YAu2GaAl (space group P4/nmm), (001) surface, outermost layer a half-occupied layer of Au, subsurface Ga; DFT-r2SCAN; work function 4.4 eV
Ga7AlO12 (space group P-1), Si on Ga's site, site 2i at 0.09 0.09 0.7, in the growth that favours it most; r2SCAN with HSE06 band edges; defect formation energy at the valence band maximum (q = +1) -3.15 eV; defect formation energy at the valence band maximum (q = 0) 1.20 eV
PbFCl-type NdSeF, (001) surface, outermost layer Se, subsurface Nd; DFT-r2SCAN; surface energy γ 0.4 J m⁻²
C24H32CuN4O6 (space group P-1), (011) surface, ending in H (out of 3 H) over 2 H (out of 3 H) and 2 H, from the bulk band edges; DFT-HSE06; ionization energy 6.0 eV
Mg2Mn(PO4)2 (space group P21/c); r2SCAN+U; net spin moment 0.0 Bohr magnetons per atom
ZrGeO4 (space group I41/amd), (110) surface, ending in 2 O over ZrGe; DFT-r2SCAN; occupied surface-state level above the bulk VBM 0.29 eV; energy separation of unfilled surface states below the conduction-band bottom 0.37 eV; tensile surface stress τ averaged over in-plane directions 2.9 N/m
rocksalt MgO, interstitial Sb diffusion, 1- charge state; DFT-HSE06; 3D migration energy barrier Em 0.77 eV
ZrNi2P2 (space group I4/mmm), (103) surface, outermost layer Ni, subsurface P; DFT-r2SCAN; work function 4.4 eV
La2Cu2O2TeS (space group P4mm), N-on-O substitution; DFT-HSE06; acceptor ionization energy (-/0) 0.03 eV; (-/0) defect level below the bottom of the conduction band 2.27 eV
C16H26Cu2N4O12 (space group P-1), (010) surface, outermost layer H (out of H2O), subsurface a half-occupied layer of H, C, HO (out of H2O) and H; r2SCAN+rVV10; outward shift δz of outer H atoms with respect to mid-slab 0.12 Å
InS (space group I4/mmm), S vacancy; r2SCAN with HSE06 band edges; (+/2+) defect level above the top of the valence band 0.62 eV; (+/2+) defect level below the bottom of the conduction band 0.00 eV; (0/+) defect level above the top of the valence band 0.62 eV; donor ionization energy (0/+) 0.00 eV
Sr3CaO4 (space group Cmmm), N on O's site, site 4h at 0.26 0 0.5; r2SCAN with HSE06 band edges; (0/+) defect level above the top of the valence band 1.04 eV; donor ionization energy (0/+) 3.77 eV; acceptor ionization energy (-/0) 2.47 eV; (-/0) defect level below the bottom of the conduction band 2.34 eV
CaZnO2 (space group Pnma), (001) surface, outermost layer O, subsurface Zn; DFT-r2SCAN; occupied surface-state level above the bulk VBM 0.92 eV; tensile surface stress τ averaged over in-plane directions -1.8 N/m
α-quartz SiO2 (space group P3221), F on O's site next to F on O's site; DFT-r2SCAN; lowest energy found at a separation of 3.56 Å relative to the nearest-neighbor pair (charge state +2) 0.04 eV; lowest energy found at a separation of 3.58 Å relative to the nearest-neighbor pair (charge state +2) 0.06 eV
cubic In2O3, C-on-O substitution; PBE0 (remark: C_O(+6) may not be converged); metastable (5+/6+) defect level above the top of the valence band 1.84 eV
4H-Ge (space group P63/mmc), (0001) surface, outermost layer Ge, subsurface Ge, pattern: 1 of 2 that end so; DFT-r2SCAN; tensile surface stress τ averaged over in-plane directions -0.6 N/m